Computed values

CsBr2 [C2/m], lattice fixed to that of FrBr2; DFT-HSE06; calculated band-gap energy: 3.31 eV